formula	symmetry	case	functional	remark	isotropic ⁴⁵Sc hyperfine coupling a [MHz]	axial ⁴⁵Sc hyperfine coupling b (A∥ = a + 2b) [MHz]
4H-SiC	P63mc	Cl–Sc complex (Cl_{C}–Sc_{Si}), 4H polytype, charge +1, spin 1/2, on the quasi-cubic site of C and the quasi-cubic site of Si, about Cs symmetry, nucleus: Sc with 4 C at 2.06 to 2.36 Å and 1 Cl at 2.49 Å, part of the defect, 4.11 Å from the atom with the most spin	r2SCAN on HSE06 geometries	transition-metal guests' couplings missed their lab check	0.64	0.49